[r2SCAN+rVV10] Pca2_1 Hf0.5Zr0.5O2 (001) slab in vacuum (4 cation layers), polar axis c, Hf and Zr in alternate planes, in-plane lattice relaxed, with areas as cut, bare, faces named by its polarization as cut (remark: not checked against measurements; the film left that phase as it relaxed, and what it became depends on the search; the k-mesh can miss a band edge): surface ionization energy at the positive end of the polarization = 8.43 eV, ionization potential (IP) of the negative polar face = 8.43 eV, EA (positive polar face) = 3.51 eV, P− surface electron affinity = 3.51 eV, calculated band gap (counting any surface states) = 4.92 eV
[one-shot HSE06 on r2SCAN+rVV10 orbitals and geometries] Pca2_1 HfO2 (011) slab in vacuum (8 cation layers), polar axis c, with 1 HCl taken up on each face per 37 Å² cell (remark: not checked against measurements; it may have no barrier to the lower form; sensitive to the arrangement of H; only metastable; the k-mesh can miss a band edge): surface ionization energy at the positive end of the polarization = 6.59 eV, ionization potential (IP) of the negative polar face = 8.91 eV, EA (positive polar face) = 2.65 eV, P− surface electron affinity = 4.97 eV, calculated band gap (counting any surface states) = 3.95 eV
[r2SCAN+rVV10] Pca2_1 ZrO2 (101) slab in vacuum (8 cation layers), polar axis c, with 1 H2O taken up on each face and 1 × (H⁺ taken off on the positive face and H⁺ added on the negative face) per 37 Å² cell (remark: not checked against measurements; sensitive to the arrangement of H; the k-mesh can miss a band edge): surface ionization energy at the positive end of the polarization = 6.24 eV, ionization potential (IP) of the negative polar face = 6.67 eV, EA (positive polar face) = 2.04 eV, P− surface electron affinity = 2.47 eV, calculated band gap (counting any surface states) = 4.20 eV
[one-shot HSE06 on r2SCAN+rVV10 orbitals and geometries] free-standing fluorite (Fm-3m) CeO2(110) slab with 8 cation layers, with 2 × (O replaced by 2 F) on each face per 42 Å² cell (remark: this method missed its lab check; the k-mesh can miss a band edge): ionisation energy I from bulk Ev (mean of top and bottom faces) = 9.98 eV
[r2SCAN+rVV10] a free-standing (10-11) film of 6 cation layers cut from hexagonal (P-3m1) La2O3, indexed on a 3.9 × 3.9 × 6.1 Å cell, bare (remark: the same calculation in HSE06 missed its lab check; the k-mesh can miss a band edge): ionisation energy I from bulk Ev (mean of top and bottom faces) = 2.35 eV